{"compound": "reaction MeCpH* → (MeCp)* + H* on Al-terminated D023-ZrAl3(110)", "system": "MeCpH: 1-methylcyclopentadiene", "method": "rev-vdW-DF2", "remark": "not checked against measurements", "reaction energy relative to isolated adsorbed species, without coadsorbate interactions [eV]": -0.31}
{"compound": "fluorinated monoclinic ZrO2(-111) surface at a F coverage of 18.0 nm⁻²", "system": "ligand transfer F* + HBr → Br* + HF, which hands Br to a top Zr atom (originally bonded to 5 F and 3 O), 1.33 nm² surface cell", "method": "rev-vdW-DF2//r²SCAN+rVV10", "remark": "not checked against measurements; the ligand ends on another atom; the starting site has a lower form; the surface is metastable, as it has a lower form", "reaction energy from the most strongly bound state found to the separated products [eV]": 0.65}
{"compound": "(110) surface of diamond covered with hydrogen except at the reaction site", "system": "reaction CH3* + H* → CH4(g) (recombinative desorption) at two bonded surface atoms (C-CH3 and C-H), 1.07 nm² surface cell", "method": "ωB97M-V//r²SCAN+rVV10", "remark": "not checked against measurements", "reaction energy including product desorption [eV]": 2.34, "reaction energy to the adsorbed products, before desorption [eV]": 2.17, "desorption energy of the gaseous product [eV]": 0.18}
{"compound": "dissociation of adsorbed CH3OH to adsorbed CH2OH and H on Rh(111) with 1.3 preadsorbed acetylacetonate ligands per nm²", "system": "1.57 nm² cell, acac: acetylacetonate", "method": "r²SCAN+rVV10//rev-vdW-DF2", "remark": "not checked against measurements; the slab's lower magnetic state isn't used", "reaction energy relative to isolated adsorbed species, without coadsorbate interactions [eV]": -0.05}
{"compound": "amorphous SiO2 with 4.1 OH per nm²", "system": "reaction O-H* + O-Sb(NMe2)2* → (O)2Sb(NMe2)* + HNMe2 (later ligand exchange; following O-H* + Sb(NMe2)3 → O-Sb(NMe2)2* + HNMe2; the grafted Sb is bonded to one O of the surface), 1.45 nm² cell", "method": "r²SCAN+rVV10", "remark": "not checked against measurements; one patch of a glass that a learned potential made", "energy change of reaction to the separated products at the most favorable site identified [eV]": 0.43}
{"compound": "bond cleavage in adsorbed AlH(N(CH3)3) yielding the adsorbates AlH and N(CH3)3 on aluminum-terminated NiAl(100)", "method": "rev-vdW-DF2", "remark": "this method puts whole depositions too far uphill", "reaction energy relative to isolated adsorbed species, without coadsorbate interactions [eV]": -0.08}
{"compound": "Si(CH3)2(N(C(CH3)(NCH3))(CH3))* → Si(CH3)(N(C(CH3)(NCH3))(CH3))* + CH3* over Co(0001)", "method": "r²SCAN+rVV10//rev-vdW-DF2", "remark": "not checked against measurements", "reaction energy relative to isolated adsorbed species, without coadsorbate interactions [eV]": 0.08}
{"compound": "β-Si3N4(0001) with 6.0 NH2 and 6.0 NH per nm²", "system": "etch step (*N)2(*NH)Si(SH) + HF(g) + H2O(g) → (*N)2SiF(SH) + *NH2 + H2O(g) (HF breaking the Si-N back bond (to *NH), with H2O as the proton's relay), 1.50 nm² cell", "method": "RPBE//r²SCAN+rVV10", "remark": "not checked against measurements; other bonds change too", "energy of the separated products relative to the separated reactants for the best site found [eV]": 1.69}